Simulation summary

Within r2SCAN, Ni2AgIn (P4/mmm) is found to have a density of 9.874 g/cm³, a mean distance to the nearest neighbour of 2.676 Å, a lattice constant a of 4.028 Å, a lattice constant c of 3.525 Å and a mean distance from the Ag site to its 12 nearest neighbours of 2.734 Å.

Within revTPSS, Ta3Nb2W (Cmmm) (remark: doubtful: it includes the strain energy of another functional's geometry) is found to have an energy of mixing from Nb5W and Ta5W in the Cmmm structure of -7.578 meV/atom.

Within r²SCAN+D3(BJ), CaTc2O8 (P-3m1, No. 164) is found to have a density of 3.545 g/cm³, a mean distance to the nearest neighbour of 1.763 Å, a lattice constant a of 6.278 Å and a mean distance from the Tc site to its 4 nearest neighbours of 1.710 Å.

Sn2PtS5Se (P3m1, No. 156) was studied in optB88-vdW, where its formation energy equals -0.5 eV/atom.

SrPdNi (Imma, No. 74) was studied in LDA (remark: doubtful: it includes the strain energy of another functional's geometry), where its formation energy equals -0.3 eV/atom.

B2NP (R3m, No. 160) (biaxially strained by +1.5% in the (10-10) plane) was studied in WC, where its theoretical band gap equals 0.0 eV.

In4N3Sb (Pmm2) was studied in PBEsol, where its formation energy equals 0.2 eV/atom.

ZrTiN2O (C2/m) was studied in PBEsol (remark: without LO-TO splitting), where its highest zone-center phonon frequency equals 665 cm-1.

Within r2SCAN, SrGeSO6 (P312, No. 149) (remark: without LO-TO splitting) is found to have a highest zone-center phonon frequency of 804 cm-1.

Within SevenNet-0 (machine-learned potential), Ca4La3YZn4 (Cm, No. 8) is found to have a volume of 30 Å³/atom.

ordered Ta0.5Nb0.5Co3 (Fm-3m, No. 225) was studied in PET-OMat-S (machine-learned potential), where its bulk modulus equals 211 GPa.

Within r2SCAN, Ag2Ni3As (R-3m) is found to have a resistivity from phonons at 300 K (in the basal plane) of 24.20 μΩ cm, a resistivity from phonons at 300 K (along c) of 22.23 μΩ cm, an electron-phonon coupling constant λ of 0.270 and an electrons' mean free path at 300 K of 6.014 nm.

Within PBEsol, rock-salt calcium monoselenide (Fm-3m, No. 225) is found to have a volume of 25 Å³/atom.

ZrS3 (P21/m) was studied in HSE06+D3(BJ), where its theoretical band gap equals 2.0 eV. Measurements on it find an optical gap of 2.17 eV (monoclinic, single crystal, optical transmission).

Within r²SCAN+rVV10, Zn3As2O8 (P-1, No. 2) is found to have a hole mass (harmonic mean over directions) of 1.695 m_e.

Within PET-MAD-S 1.6 (machine-learned potential), Pb3ZnSTe3 (R3m, No. 160) (remark: doubtful: this method may have relaxed the cell to another structure than the given one; without LO-TO splitting) is found to have a highest zone-center phonon frequency of 198 cm-1.